DFT results

crystal, symmetry, system, measured, theory, remark, result
Cs2RbAsF6, Fm-3m, -, -, HISS+SOC, -, calculated lowest direct bandgap 6.479 eV
CoAuIn (11-20), "P3m1, No. 156", 8.9 Å slab, -, vdW-DF-cx, -, net magnetization 0.5 μ_B/atom
La5Sn3Br, P63/mcm, "neutral Sn vacancy, 36-atom cell", -, r²SCAN, -, mean outward relaxation of the nearest neighbours around the defect 0.033 Å; largest displacement of a host atom 0.160 Å
Ba3Cu3Si2, "R-3m, No. 166", "neutral silicon vacancy defect, 32-atom supercell, referenced to the pure elements", -, PET-OMat-S (machine-learned potential), -, ΔEf 1.7 eV
V, Fd-3m, -, V (Im-3m): density 6100 kg/m³ (at STP), r²SCAN, -, cell length a 6.894 Å; density 6.197 g cm⁻³; mean nearest-neighbour distance 2.578 Å; shortest nearest-neighbor distance 2.437 Å
Ca8As5S, "I-4, No. 82", "neutral calcium vacancy defect (site 1 of 2), 28-atom supercell, referenced to the pure elements", -, LDA, doubtful: it includes the strain energy of another functional's geometry, ΔEf 3.4 eV
CaY2O2, "I4/mmm, No. 139", -, -, MACE-MPA-0 (machine-learned potential), doubtful: it relaxed to a cell whose proportions differ from the given one's by over 8%, mean atomic volume 25 Å³ per atom
α-Ga4GeO8, -, "sulfur-for-oxygen substitution (next to 2 Ga and 1 Ge), dopant: S, 6.25%", -, HSE06, -, cell length a 12.45 Å; lattice constant b 3.038 Å; cell length c 9.336 Å; average distance from the impurity site to the 3 nearest atoms 2.236 Å; per-atom volume change ΔV/V0 5.119 %
CdAl2SnO6, "R3, No. 146", "neutral aluminum-on-tin antisite, simulation box of 40 atoms", -, mBEEF, -, total spin moment per cell 1 μB; maximum local spin moment 0.083 μB
Pd2P2O7, C2/c, "Cu substituting for Pd (site 2 of 2), 1 in 8", -, r²SCAN, -, ΔE_sub -1.0 eV
Sb2SSeTe, "P1, No. 1", "neutral selenium vacancy defect (site 1 of 3), simulation box of 30 atoms", -, HSE06+D3(BJ), -, calculated largest energy gap near the Fermi level 0.948 eV; calculated gap between the highest occupied and lowest unoccupied levels 0.948 eV
InGa4P5, R3m, "(11-20) surface, 7.8 Å film", -, r²SCAN, -, conduction band minimum below the vacuum level 4.1 eV
Cs2HgF5, P4/mmm, "neutral F vacancy (6-fold site), 32-atom cell, from the pure elements", -, r2SCAN+SOC, -, ΔEf 1.4 eV
Zr2SeTe3, "P-3m1, No. 164", "sheet, 1L nanosheet", -, LDA, -, average DOS within approximately ±0.2 eV of the Fermi level 0.201 states/eV per atom
Zr2N2O (1 0 1), "I4/mmm, No. 139", 11.3 Å slab, -, r²SCAN, -, conduction band minimum below the vacuum level 2.7 eV
BiSO3F (1 1 0), "P2_1/m, No. 11", 7.6 Å slab, -, r²SCAN, -, surface energy γ 0.3 J/m²
Ti4TaV3C4, "R3m, No. 160", "neutral vanadium vacancy defect, simulation box of 24 atoms", -, r²SCAN, -, average DOS within approximately ±0.4 eV of the Fermi level 0.652 states/eV per atom
Sn2Ge2SSe7, P3m1, -, -, r2SCAN+D3(BJ), -, cell length a 3.692 Å; cell length c 24.50 Å
Cr2B, I4/mcm, "(101) surface, 8.1 Å film", "bulk Cr2B (tetragonal, I4/mcm): band gap 0 eV (metallic, no gap)", HSE06, -, calculated VBM–CBM gap 0.0 eV
Ba3PbO5, "P-43m, No. 215", -, -, MACE-MPA-0 (machine-learned potential), -, mean atomic volume 22 Å³ per atom
thallium hexafluorogermanate (Tl2GeF6), "Fm-3m, No. 225", "(1 1 0)-oriented surface, 12.0 Å slab", -, HSE06, doubtful: it includes the strain energy of another functional's geometry, surface energy γ 0.1 J/m²
W, Pm-3n, "Ca substituting for W (12-fold site), 1 in 32", -, TPSS, -, average DOS within approximately ±0.4 eV of the Fermi level 0.560 states/eV per atom
CrMnSb2O8 (1 0 0), "Cmmm, No. 65", 9.6 Å slab, -, r²SCAN, not the ground state, net magnetization 0.5 μ_B/atom
Sr3LaFe4O12, "Im-3m, No. 229", "neutral oxygen vacancy defect, simulation box of 40 atoms", -, BEEF-vdW, doubtful, total spin moment per cell 27.05 μB